DFT results

r2SCAN+U gives BaFe(AsO4)2 (C2) an onset of opposite-spin states below the top of the valence band of 0.03 eV and an absolute difference between majority- and minority-spin CBM energies of 3.27 eV.

r2SCAN+U gives Pr₄V₅Si₄O₂₂ (P-1) an onset of opposite-spin states below the top of the valence band of 2.31 eV and an absolute difference between majority- and minority-spin CBM energies of 0.75 eV.

r2SCAN gives δ-europium pyrosilicate (Pnma) an onset of opposite-spin states below the top of the valence band of 0.60 eV and an absolute difference between majority- and minority-spin CBM energies of 3.85 eV.

r2SCAN+U predicts that Na6MnO4 (P63mc) has an onset of opposite-spin states below the top of the valence band of 1.52 eV and an absolute difference between majority- and minority-spin CBM energies of 0.30 eV.

r2SCAN+U predicts that LiYCoF₆ (P4₂nm) has an onset of opposite-spin states below the top of the valence band of 0.87 eV and an absolute difference between majority- and minority-spin CBM energies of 1.16 eV.

r2SCAN+rVV10 gives C₁₂H₃₆Cl₃CrO₆S₆ (R-3) an onset of opposite-spin states below the top of the valence band of 0.17 eV and an absolute difference between majority- and minority-spin CBM energies of 0.26 eV.

r2SCAN+U predicts that Li2AgNiF6 (P1) has an onset of opposite-spin states below the top of the valence band of 0.28 eV and an absolute difference between majority- and minority-spin CBM energies of 3.87 eV.

r2SCAN+U gives Ba5Co4MnO14 (P21) an onset of opposite-spin states below the top of the valence band of 0.12 eV and an absolute difference between majority- and minority-spin CBM energies of 1.84 eV.

r2SCAN predicts that CaCe₂S₂F₄ (I4/mmm) has an onset of opposite-spin states below the top of the valence band of 1.70 eV and an absolute difference between majority- and minority-spin CBM energies of 0.20 eV.

r2SCAN+U+rVV10 gives Tl₂SrCrCl₆ (P-1) an onset of opposite-spin states below the top of the valence band of 2.00 eV and an absolute difference between majority- and minority-spin CBM energies of 0.67 eV.

r2SCAN+U gives Li₃Ni₅OF₁₁ (P1) an onset of opposite-spin states below the top of the valence band of 0.09 eV and an absolute difference between majority- and minority-spin CBM energies of 0.19 eV.

r2SCAN+U gives K2NaTiF6 (Immm) an onset of opposite-spin states below the top of the valence band of 4.66 eV and an absolute difference between majority- and minority-spin CBM energies of 0.62 eV.

r2SCAN+U+rVV10 gives Tl₃VCl₆ (P2₁/c) an onset of opposite-spin states below the top of the valence band of 0.53 eV and an absolute difference between majority- and minority-spin CBM energies of 1.12 eV.

r2SCAN+U+rVV10 gives CuMn₅O₁₂ (C2/m) an onset of opposite-spin states below the top of the valence band of 0.05 eV and an absolute difference between majority- and minority-spin CBM energies of 0.48 eV.

r2SCAN gives CuNiFe₂Cr₈S₁₆ (R3m) an onset of opposite-spin states below the top of the valence band of 0.12 eV and an absolute difference between majority- and minority-spin CBM energies of 0.66 eV.

r2SCAN+U gives CuMn₂Fe₃(PO₄)₆ (P1) an onset of opposite-spin states below the top of the valence band of 0.19 eV and an absolute difference between majority- and minority-spin CBM energies of 2.27 eV.

r2SCAN+U predicts that CuZn₂F₆ (Pnnm) has an onset of opposite-spin states below the top of the valence band of 0.39 eV and an absolute difference between majority- and minority-spin CBM energies of 1.36 eV.

r2SCAN+U predicts that Tl₂PbNpF₈ (I-4m2) has an onset of opposite-spin states below the top of the valence band of 0.35 eV and an absolute difference between majority- and minority-spin CBM energies of 0.98 eV.

r2SCAN gives EuSnSi₃O₉ (P-6c2) an onset of opposite-spin states below the top of the valence band of 4.32 eV and an absolute difference between majority- and minority-spin CBM energies of 0.11 eV.

r2SCAN+U gives Ce₂SiO₄Te (Pbcm) an onset of opposite-spin states below the top of the valence band of 0.03 eV and an absolute difference between majority- and minority-spin CBM energies of 0.76 eV.

r2SCAN+U predicts that Na₂NpPuCl₈ (P2/m) has an onset of opposite-spin states below the top of the valence band of 0.56 eV and an absolute difference between majority- and minority-spin CBM energies of 1.29 eV.

r2SCAN+U gives MgNi₂O₄ (I4₁/amd) an onset of opposite-spin states below the top of the valence band of 1.07 eV and an absolute difference between majority- and minority-spin CBM energies of 1.49 eV.

r2SCAN+U predicts that MnNb3(PO4)6 (P1) has an onset of opposite-spin states below the top of the valence band of 1.05 eV and an absolute difference between majority- and minority-spin CBM energies of 1.01 eV.

r2SCAN+U predicts that Sr₃CoRhO₆ (C2/c) has an onset of opposite-spin states below the top of the valence band of 0.01 eV and an absolute difference between majority- and minority-spin CBM energies of 2.36 eV.

r2SCAN predicts that Gd₆RuSi₂S₁₄ (P3) has an onset of opposite-spin states below the top of the valence band of 0.03 eV and an absolute difference between majority- and minority-spin CBM energies of 0.10 eV.

r2SCAN+U gives Ba2NiPuO6 (Fm-3m) an onset of opposite-spin states below the top of the valence band of 1.01 eV and an absolute difference between majority- and minority-spin CBM energies of 1.04 eV.

r2SCAN gives MgRhF₆ (R-3) an onset of opposite-spin states below the top of the valence band of 0.35 eV and an absolute difference between majority- and minority-spin CBM energies of 2.26 eV.

r2SCAN+U+rVV10 gives CrF3·9H2O (R3) an onset of opposite-spin states below the top of the valence band of 1.32 eV and an absolute difference between majority- and minority-spin CBM energies of 0.54 eV.

r2SCAN+rVV10 gives C16H20Mo6N6NiO22 (P-1) an onset of opposite-spin states below the top of the valence band of 0.06 eV and an absolute difference between majority- and minority-spin CBM energies of 0.01 eV.

r2SCAN predicts that Cs2TlYbF6 (Fm-3m) has an onset of opposite-spin states below the top of the valence band of 0.29 eV and an absolute difference between majority- and minority-spin CBM energies of 3.94 eV.

r2SCAN+rVV10 predicts that C₁₂H₁₂CoO₆ (P2₁/c) has an onset of opposite-spin states below the top of the valence band of 0.69 eV and an absolute difference between majority- and minority-spin CBM energies of 0.06 eV.

r2SCAN+U predicts that CuFeRhO₄ (P4₁22) has an onset of opposite-spin states below the top of the valence band of 0.09 eV and an absolute difference between majority- and minority-spin CBM energies of 1.01 eV.